Calculated properties

We ran r2SCAN on Cs₂BaZn₄Ga₄Sb₈O₃₂ [P2] and found that its mass density is 6.18 g/cm3, its energy relative to competing phases is 57 meV per atom and its cohesive energy per atom is 4.36 eV per atom.
We ran r2SCAN+rVV10 on Ba₂MoO₄ [I4/mmm] (spin-restricted) and found that its mass density is 6.73 g/cm3, its cohesive energy per atom is 5.87 eV per atom and its electronic density of states at the Fermi level N(E_F) is 0.367 per eV per atom.
When Zr₂Fe₂GeSi [Pmc2₁] is calculated with r2SCAN, the mass density is 6.91 g/cm3, the energy relative to competing phases is 1 meV per atom, the cohesive energy per atom is 5.54 eV per atom and the electronic density of states at the Fermi level N(E_F) is 0.28 per eV per atom.
We ran r2SCAN on TiCoGa₅ [I4/mmm] and found that its mass density is 7.16 g/cm3, its energy relative to competing phases is 23 meV per atom, its cohesive energy per atom is 3.67 eV per atom and its electronic density of states at the Fermi level N(E_F) is 0.38 per eV per atom.
When cubic SnO₂ [Pa-3] is calculated with r2SCAN, the mass density is 7.54 g/cm3, the energy relative to competing phases is 99 meV per atom and the cohesive energy per atom is 4.75 eV per atom. In the lab, SnO2 (P42/mnm) shows a cohesive energy of 4.76 eV per atom (heats of formation). In the lab, SnO2 (cassiterite, P42/mnm) shows a density of 6.99 g/cm³ (pure material).
When FeAl2Si [P63/mmc] is calculated with r2SCAN, the mass density is 4.36 g/cm3, the energy relative to competing phases is -1 meV per atom, the cohesive energy per atom is 4.37 eV per atom and the electronic density of states at the Fermi level N(E_F) is 0.31 per eV per atom.
When CaWB₄ [Cmmm] is calculated with r2SCAN, the mass density is 7.02 g/cm3, the energy relative to competing phases is 51 meV per atom, the cohesive energy per atom is 6.18 eV per atom and the electronic density of states at the Fermi level N(E_F) is 0.11 per eV per atom.
We ran r2SCAN+rVV10 on NaPtGa₂ [P-3m1] and found that its mass density is 8.27 g/cm3, its energy relative to competing phases is 14 meV per atom, its cohesive energy per atom is 3.82 eV per atom and its electronic density of states at the Fermi level N(E_F) is 0.27 per eV per atom.
When CsPt2Ge [P63/mmc] is calculated with r2SCAN, the mass density is 9.07 g/cm3, the energy relative to competing phases is 79 meV per atom, the cohesive energy per atom is 4.32 eV per atom and the electronic density of states at the Fermi level N(E_F) is 0.47 per eV per atom.
When NaLi₁₁Cu₆Sn₆ [P3m1] is calculated with r2SCAN+rVV10, the mass density is 5.32 g/cm3, the cohesive energy per atom is 2.99 eV per atom and the electronic density of states at the Fermi level N(E_F) is 0.267 per eV per atom.
When Tl₅Ir₃O₁₄ [R-3m] is calculated with r2SCAN, the mass density is 10.80 g/cm3, the energy relative to competing phases is 1 meV per atom, the cohesive energy per atom is 4.12 eV per atom and the electronic density of states at the Fermi level N(E_F) is 0.26 per eV per atom.
When YZrRe₃Os [P-6m2] is calculated with r2SCAN, the mass density is 14.48 g/cm3, the cohesive energy per atom is 7.10 eV per atom and the electronic density of states at the Fermi level N(E_F) is 0.795 per eV per atom.
When Zn2(AsO4)(OH) [P-1] is calculated with r2SCAN, the mass density is 4.59 g/cm3, the energy relative to competing phases is -16 meV per atom and the cohesive energy per atom is 3.97 eV per atom. Experimentally, it has a density of 4.67 g/cm³ (paradamite, X-ray density from cell).
We ran r2SCAN on Sc₂IrO₆ [P4₂/mnm] and found that its mass density is 5.98 g/cm3, its energy relative to competing phases is 47 meV per atom and its cohesive energy per atom is 6.00 eV per atom.
When BaLaPd₂As₂O₂ [Pmma] is calculated with r2SCAN, the mass density is 6.65 g/cm3, the energy relative to competing phases is 51 meV per atom, the cohesive energy per atom is 5.02 eV per atom and the electronic density of states at the Fermi level N(E_F) is 0.26 per eV per atom.
When LiBiS₂ [Fdd2] is calculated with r2SCAN, the mass density is 5.36 g/cm3, the energy relative to competing phases is 12 meV per atom and the cohesive energy per atom is 3.28 eV per atom.
We ran r2SCAN+rVV10 on MnIn23As8Se23Br [Cm] and found that its mass density is 5.28 g/cm3, its energy relative to competing phases is 23 meV per atom and its cohesive energy per atom is 3.30 eV per atom.
We ran r2SCAN on Zr₈CN₂ [C2/m] and found that its mass density is 6.45 g/cm3, its energy relative to competing phases is 80 meV per atom, its cohesive energy per atom is 6.57 eV per atom and its electronic density of states at the Fermi level N(E_F) is 0.43 per eV per atom.
We ran r2SCAN on CaSc4InN3 [Cmcm] and found that its mass density is 4.19 g/cm3, its energy relative to competing phases is 104 meV per atom, its cohesive energy per atom is 5.42 eV per atom and its electronic density of states at the Fermi level N(E_F) is 0.25 per eV per atom.
We ran r2SCAN on Co₃IrPd₄ [P-3m1] and found that its mass density is 12.21 g/cm3, its cohesive energy per atom is 4.69 eV per atom and its electronic density of states at the Fermi level N(E_F) is 0.717 per eV per atom.
When SrHgS₂ [Pnnm] is calculated with r2SCAN, the mass density is 5.18 g/cm3, the energy relative to competing phases is -16 meV per atom and the cohesive energy per atom is 3.41 eV per atom.
We ran r2SCAN on InAl₃P₄ [Pmc2₁] and found that its mass density is 3.06 g/cm3, its energy relative to competing phases is 5 meV per atom and its cohesive energy per atom is 3.99 eV per atom.
We ran vdW-DF-cx on Ba₂As [R-3m] and found that its mass density is 3.86 g/cm3 and its electronic density of states at the Fermi level N(E_F) is 0.612 per eV per atom.
When Zr2GeN [P63/mmc] is calculated with r2SCAN, the mass density is 7.04 g/cm3, the energy relative to competing phases is 138 meV per atom, the cohesive energy per atom is 6.29 eV per atom and the electronic density of states at the Fermi level N(E_F) is 0.39 per eV per atom.